First-principles data

| formula | system | method | d_min(Bi–Namine) [angstrom] | longest Bi–N_am bond length [angstrom] | shortest Bi–O(aqua) bond length [angstrom] | length of the longest bismuth–water bond [angstrom] |
|---|---|---|---|---|---|---|
| aqueous [Bi(C2H8N2)2(H2O)4]³⁺ | distorted dodecahedral, singlet, ligand bound by 4 amine N; ligand, in any protonation state: ethylenediamine | B3LYP-D4/C-PCM with no outer waters | 2.426 | 2.514 | 2.771 | 2.813 |